Calculated properties

Q: What does G0W0@ωB97X-D3(BJ)//ωB97X-D3(BJ) give for gaseous Si(OH)(OEt)3 (name: triethoxy(hydroxy)silane)?
A: The binding energy of occupied level 1, counted from the highest, with levels of like energy grouped is 10.5 eV, the binding energy of occupied level 2, counted from the highest, with levels of like energy grouped is 10.8 eV, the binding energy of occupied level 3, counted from the highest, with levels of like energy grouped is 11.1 eV, the binding energy of occupied level 4, counted from the highest, with levels of like energy grouped is 11.5 eV, the binding energy of occupied level 5, counted from the highest, with levels of like energy grouped is 11.8 eV and the binding energy of occupied level 6, counted from the highest, with levels of like energy grouped is 12.5 eV.

Q: What does r2SCAN+rVV10//rev-vdW-DF2 give for the dissociation of adsorbed CH3CH2I into adsorbed CH2CH2I and H on I-precovered Rh(111) (5.0 I atoms per nm²) (1.01 nm² cell) (remark: not checked against measurements; an adsorbed state may be short-lived; the slab's lower magnetic state isn't used)?
A: The ΔE of reaction with adsorbates at infinite separation is 0.58 eV.

Q: What does r2SCAN+rVV10//rev-vdW-DF2 give for the reaction Al(CH3CH(CH2)CH3)2(iPr-amd)* → Al(CH3CH(CH2)CH3)2* + iPr-amd* on Al-terminated Ni2Al3(10-11) (iPr-amd: N,N'-diisopropylacetamidinate) (remark: the same calculation in rev-vdW-DF2 missed its lab check; the barrier may be far too high, as the path may not begin at the reactant's lowest pose)?
A: The energy barrier for the surface reaction from the adsorbed initial state is 0.72 eV and the transition-state energy referenced to the vapour-phase reactant is -1.03 eV.

Q: What does TASK give for Si-site P near the boundary between SiO2 and polar-face 4H-SiC (0.8 Å into the 4H-SiC from interface 1, the Si face, (0001), of 4H-SiC against SiO2) (remark: one site in one model; the same calculation in HSE06 missed its lab check)?
A: The E_t − E_v (+1/-1), 4H-SiC is 2.58 eV.

Q: What does DFT (PBEsol) give for a single W adatom on Ru(0001) covered by one pseudomorphic Au layer (remark: not checked against measurements; the adatom is metastable, as it's lower once it enters or rearranges the surface; functionals disagree on its spin; the added element's arrangement is assumed)?
A: The exchange diffusion barrier with a surface atom is 0.443 eV.

Q: What does LAK on r2SCAN geometries give for an O atom (bonded to 1 Ga and 2 Zn; 3.24 Å from the defect) at an O vacancy (charge +2; the missing O was bonded to 1 Ga and 2 Zn; nearest metals Zn at 2.0 Å, Zn at 2.7 Å, Ga at 2.7 Å, Zn at 2.8 Å and Zn at 3.0 Å) in amorphous Ga-Zn oxide (Ga:Zn = 1:5) (remark: such values missed their lab check; a learned potential made the glass; includes a lasting rearrangement of the glass; the sign means little, as η is near 1)?
A: The C_Q (e²qQ/h) of ¹⁷O is -3.59 MHz.

Task: estimate the all-electron r2SCAN ΔSCF on r2SCAN+rVV10 geometries result for a C atom (bonded to O and 2 C) of gaseous acetone (isolated molecule).
Answer: ΔE_B(C 1s) relative to C bound to 4 H in CH4(g) 2.83 eV

Task: estimate the r2SCAN+rVV10 result for a rearranged form of bare C54-TiSi2(001), after adsorbing 7.7 I per nm² (1.57 nm² cell) (remark: a rebuilt layer, which a real surface needn't reach).
Answer: mean QTAIM (Bader) atomic charge in the starting surface, surface Si subsequently bonded to 1 added I -0.52 e, mean QTAIM (Bader) atomic charge of surface Si in the modified surface, 1 added I attached -0.24 e, mean length of the intact back bonds to Si, Ti before the modification (surface Si bonded to 1 I of the added atoms) 2.569 Å and mean length of the intact back bonds to Si, Ti after the modification (surface Si bonded to 1 I of the added atoms) 2.613 Å

Task: estimate the rev-vdW-DF2//r2SCAN+rVV10 result for the ligand transfer F* + SiCl3(CH3) → Cl* + SiFCl2(CH3), which hands Cl to a top Mg atom (originally bonded to 5 F) on (110) MgF2 surface (1.58 nm² cell) (remark: not checked against measurements).
Answer: energy of the lowest-energy bound state located relative to the separated reactants -1.03 eV

Q: What does r2SCAN+rVV10 give for the ligand transfer O* + PF5 → O-PF4* + F*, which hands F to a top Si atom (originally bonded to 4 O) on a-SiO2 with free OH at 1.4 per nm² (1.45 nm² cell) (remark: not checked against measurements; one patch of a glass that a learned potential made; other bonds change too; the site is in a strained three-membered ring; the surface is metastable, as it has a lower form)?
A: The activation energy of the reverse reaction is 1.95 eV.

Task: estimate the HSE06 ΔSCF on r2SCAN+rVV10 geometries result for a C atom (bonded to H and C, and to O of the surface) of intact adsorbed C2H2 on hydroxylated (-111) surface of monoclinic HfO2 with 2.3 terminal and 2.3 bridging OH groups per nm² (coverage 0.76 per nm²) (remark: its lab check passed, but had no case like this; a bond of the surface opens).
Answer: C 1s core ionization energy (relative to the vacuum level of the surface with no adsorbate, calibrated using one experimental peak) 290.56 eV

Q: What does r2SCAN+rVV10 give for the band of the rock of PH2 bonded to Si (one mode per cell) at the reacting site after the step PH3(g) → PH2* + H* (at the two atoms of one dimer (bare Si and bare Si)) on pristine Si(001)(2×1) (2.4 nm² cell) (remark: not checked against measurements; the product may have lower forms)?
A: The absolute IR intensity A per cell (E-field perpendicular to the surface) is 2.1 km/mol.

Q: What does HSE06 hybrid DFT give for Li on Ga's site next to Mg on Ga's site in wurtzite GaN (P63mc) (net spin 1 μB at charge -2 and 0 μB at charge -3) (remark: the pair isn't bound at some charges; such values missed their lab check)?
A: The structural relaxation energy of the q = -2 state from the atomic positions of the q = -3 state is 0.67 eV, the HR factor, q = -2, starting at the q = -3 geometry is 15, the effective vibrational energy ħΩ of the charge -2 state along the -2/-3 configuration coordinate is 39 meV, the structural relaxation energy of the q = -3 state from the atomic positions of the q = -2 state is 0.79 eV, the HR factor, q = -3, starting at the q = -2 geometry is 16 and the effective vibrational energy ħΩ of the charge -3 state along the -2/-3 configuration coordinate is 46 meV.

Task: estimate the harmonic transition-state theory on RPBE//rev-vdW-DF2 result for the decomposition of surface-bound Ir(CH2CHCH2)3 to surface-bound Ir(CH2CHCH2)2(CH2CHCH) and H on Ir(111) with 3.1 coadsorbed CH2CHCH2 per nm² (1.61 nm² cell) (remark: the barrier may be far too high, as the path may not begin at the reactant's lowest pose; any barrier to entering the layer is left out; may be too fast, as any rise to the separated fragments isn't counted).
Answer: log10 of the reactive uptake coefficient at 300 °C, excluding site blocking by the layer -25.0

Q: What does r2SCAN meta-GGA give for Mn on a Si site at the Σ5 (210)[001] symmetric tilt grain boundary of CaF2-type NiSi2 (one solute atom per 1.30 nm²) (remark: not checked against measurements)?
A: The lowest segregation energy, referenced to a substitutional site in bulk NiSi2 (negative values favour segregation) is -0.01 eV.

Q: What does r2SCAN meta-GGA give for Ni incorporated on the Zn sublattice in ordered ZnSe0.25S0.75 (P-43m) (an ordered alloy)?
A: The nickel Bader net charge at a total defect charge of +1 is 0.85 e, the nickel Bader net charge at a total defect charge of 0 is 0.83 e and the nickel Bader net charge at a total defect charge of -1 is 0.53 e.

Q: What does r2SCAN on HSE06 geometries give for O on N's site next to Zr on Al's site in wurtzite AlN (P63mc) (charge -1, spin 1/2, about Cs symmetry, nucleus: O with 3 Al at 1.78 to 1.96 Å and 1 Zr at 2.11 Å, part of the defect, 2.11 Å from the atom with the most spin) (remark: the sign means little, as η is near 1)?
A: The eQV_zz/h at the ¹⁷O nucleus is -2.46 MHz.

Q: What does rev-vdW-DF2 give for the reaction AlH(CH3)2* → AlH(CH3)* + CH3* on Al/Sc-terminated Al3Sc(111) precovered with 2.5 (MeCp) per nm² (2.03 nm² cell) (remark: this method missed its lab check on clean surfaces' barriers; the surface itself rearranges; the layer rearranges into a higher form than its reference, and a lower one may exist; may include a further rebuilding of the surface)?
A: The energy barrier for the surface reaction from the adsorbed initial state is 0.55 eV.

Task: estimate the r2SCAN ΔSCF on r2SCAN+rVV10 geometries result for a Cl atom (in AlCl2; bonded to Al; one of 2 alike) of the adsorbed product of the step AlCl3 → AlCl2* + Cl* on bare (100)-oriented germanium surface with asymmetric dimers in a primitive (2×2) pattern (coverage 0.78 per nm²) (remark: not checked against measurements; the product may have lower forms).
Answer: Cl 2p3/2 core-level shift (CLS) from the line of Cl bound to Al in gas-phase AlCl3 -3.26 eV, Cl 2p3/2 BE shift, initial-state part (reference: Cl bonded to Al in gas-phase AlCl3) -1.38 eV and screening contribution to the Cl 2p3/2 binding energy shift with respect to Cl bound to Al in gaseous AlCl3 -1.88 eV

Q: What does PW6B95-D3(BJ)//ωB97X-D3(BJ) give for the reactant complex of the gas-phase reaction Mo(cyclo[CH2CHCHCHCHCHCH])(CO)2 + Si(NH2)(OSiH3)3 → MoH(NHSi(OSiH3)3)(cyclo[CH2CHCHCHCHCHCH])(CO)2 (singlet; second reactant: a molecular model of an amino group on oxide; surface modeled: silicon oxynitride) (remark: not checked against measurements)?
A: The H(298 K) − ΣH(free reactants, 298 K) is -123.5 kJ/mol.

Q: What does DFT-LDA give for polar orthorhombic (Pca21) Hf0.5Zr0.5O2 with Ba on 6.25% of the cation sites and compensating vacancies on 3.12% of the O sites (clamped to the polar phase's (001) plane at -2% biaxial strain, in its own lowest orientation, one quasi-random Hf15Zr15Ba2O62 cell) (remark: not checked against measurements)?
A: The energy relative to the polar orthorhombic Pca2_1 film is -22.6 meV per formula unit.

Q: What does r2SCAN-D4//ωB97X-D3(BJ) give for gaseous WF5(NiPr2) (name: (diisopropylamido)pentafluorotungsten) (remark: not checked against measurements; the ion is at best metastable)?
A: The adiabatic ionisation energy is 8.63 eV.

Task: estimate the r2SCAN+rVV10 result for the reaction Si-C + CH3OH → Si-OCH3 + H-C of one molecule with one Si-C bond in Si42C10O64 model of amorphous silicon oxycarbide containing 9 at.% carbon and no hydrogen (at one 1.94 Å bond picked for a low transition state, with the attacked Si bonded to 3 O and 1 C, and the leaving C to 4 Si at angles of 106°, 110° and 114° to the bond, before the molecule comes) (remark: the glass is a bond-switching model).
Answer: partial charge of the attacked silicon from Bader analysis 3.09 e and partial charge (Bader) on the leaving C -2.74 e

Q: What does PBE0-D3(BJ)/SMD//B3LYP-D4 with 12 explicit outer waters give for the reaction [RuO(OH)4] + C4H6O6 ⇌ [RuO2(C4H4O6)(H2O)] + 2 H2O in aqueous solution (ligand, in any protonation state: L-tartrate) (remark: not checked against measurements, and ωB97M-V/SMD's mean absolute error on binding constants is 2.5 log units; a structure keeps a stray imaginary mode)?
A: The log K value for the reaction at 25 °C is 6.4.